First-principles data

Crystal & System & Method & Remark & Result \\
\hline
hydroxylated m-HfO$_{2}$($\bar{1}$11) with terminal and bridging OH coverages of 2.3 and 2.3 nm⁻² & surface Hf atom (bonded to 6 O, and to Br of the adsorbate; 1.7 Å below the adsorbate-free surface's top heavy atom; one of 2 alike) beside the adsorbed product of the step O-H* + HfBr4 → O-HfBr3* + HBr, adsorbed at an areal density of 0.76/nm² & PBEsol ΔSCF on r²SCAN+rVV10 geometries & its lab check passed, but had no case like this; its calibration, in a metal, may not carry over; the product may have lower forms; less sure for a transition metal in a compound & binding energy E$_{b}$ of the hafnium 4f7/2 level with respect to the vacuum level of the surface without adsorbates (calibrated to one measured line) 21.05 eV \\
(101)-oriented α-cristobalite SiO$_{2}$ with a single-silanol surface concentration of 4.9 × 10¹⁴ cm⁻² & Hf atom (in H2HfI2N; bonded to N and 2 I, and to 2 O of the surface) of the adsorbed product of the step O-HfI3* + NH3 → O-HfI2(NH2)* + HI (earlier: HfI4 binds at O-H and loses I as HI), adsorbed at an areal density of 0.61/nm² & r²SCAN ΔSCF on r²SCAN+rVV10 geometries & its lab check passed, but had no case like this; its calibration, in a metal, may not carry over; the product may have lower forms; less sure for a transition metal in a compound & binding energy E$_{b}$ of the hafnium 4f7/2 level with respect to the vacuum level of the surface without adsorbates (calibrated to one measured line) 22.71 eV \\
AlN(10-10), with one F on each top Al and one H on each top N & Hf atom (bonded to 4 Cl, and to 2 F of the surface) of intact adsorbed HfCl4, coverage 1.08 per nm² & r²SCAN ΔSCF on r²SCAN+rVV10 geometries & its lab check passed, but had no case like this; its calibration, in a metal, may not carry over; less sure for a transition metal in a compound & binding energy E$_{b}$ of the hafnium 4f7/2 level with respect to the vacuum level of the surface without adsorbates (calibrated to one measured line) 23.10 eV \\
Mo(110) (clean surface) & Hf atom (in Cl3Hf; bonded to 3 Cl, and to 4 Mo of the surface) of the adsorbed product of the step HfCl4 → HfCl3* + Cl*, adsorbed at an areal density of 0.89/nm² & r²SCAN ΔSCF on r²SCAN+rVV10 geometries & its lab check passed, but had no case like this; its calibration, in a metal, may not carry over; the product may have lower forms; less sure for a transition metal in a compound & BE(Hf 4f7/2) relative to the Fermi edge with single-line experimental calibration 15.44 eV \\
fluorinated wurtzite ZnO(10-10), with 11.9 F per nm² & Hf atom (in Cl3Hf; bonded to 3 Cl, and to 2 F and O of the surface) of reacted HfCl4 (split into Cl3Hf (on F, O and Zn) and Cl (on Zn)), adsorbed at an areal density of 0.75/nm² & PBEsol ΔSCF on r²SCAN+rVV10 geometries & its lab check passed, but had no case like this; the surface is metastable, as it has a lower form; its calibration, in a metal, may not carry over; other products may be lower; less sure, as electrons probably drifted into a level that the hole pulls down; less sure for a transition metal in a compound & binding energy E$_{b}$ of the hafnium 4f7/2 level with respect to the vacuum level of the surface without adsorbates (calibrated to one measured line) 23.58 eV \\
zinc-blende ZnS(110), with one H2S for each top Zn, a third of them split into SH and H & Hf atom (in C6H18HfN3; bonded to 3 N, and to 2 S of the surface) of the adsorbed product of the step S-H* + Hf(NMe2)4 → S-Hf(NMe2)3* + HNMe2, adsorbed at an areal density of 0.82/nm² & PBEsol ΔSCF on r²SCAN+rVV10 geometries & its lab check passed, but had no case like this; the surface is metastable, as it has a lower form; its calibration, in a metal, may not carry over; the product may have lower forms; less sure for a transition metal in a compound & binding energy E$_{b}$ of the hafnium 4f7/2 level with respect to the vacuum level of the surface without adsorbates (calibrated to one measured line) 19.72 eV \\
Ge(100)-(2×1) with every dimer capped by one OH and one H, the OH groups aligned on one side of the row & Hf atom (in Cl3Hf; bonded to 3 Cl, and to 2 O of the surface) of the adsorbed product of the step O-H* + HfCl4 → O-HfCl3* + HCl, adsorbed at an areal density of 0.78/nm² & PBEsol ΔSCF on r²SCAN+rVV10 geometries & its lab check passed, but had no case like this; its calibration, in a metal, may not carry over; the product may have lower forms; less sure, as electrons probably drifted into a level that the hole pulls down; less sure for a transition metal in a compound & binding energy E$_{b}$ of the hafnium 4f7/2 level with respect to the vacuum level of the surface without adsorbates (calibrated to one measured line) 20.99 eV \\
(0001) face of ruthenium with 25% of its hcp hollows filled by oxygen in a 2×2 superstructure & Hf atom (bonded to 3 N and 5 C, and to O of the surface) of intact adsorbed HfCp(NMe2)3, adsorbed at an areal density of 0.99/nm² & PBEsol ΔSCF on r²SCAN+rVV10 geometries & its lab check passed, but had no case like this; its calibration, in a metal, may not carry over; less sure for a transition metal in a compound & BE(Hf 4f7/2) relative to the Fermi edge with single-line experimental calibration 15.42 eV \\
clean GaAs(110) & Hf atom (in Cl3Hf; bonded to 3 Cl, and to As of the surface) of the adsorbed product of the step HfCl4 → HfCl3* + Cl*, adsorbed at an areal density of 0.74/nm² & r²SCAN ΔSCF on r²SCAN+rVV10 geometries & its lab check passed, but had no case like this; its calibration, in a metal, may not carry over; the product may have lower forms; less sure, as electrons probably drifted into a level that the hole pulls down; less sure for a transition metal in a compound & binding energy E$_{b}$ of the hafnium 4f7/2 level with respect to the vacuum level of the surface without adsorbates (calibrated to one measured line) 22.13 eV \\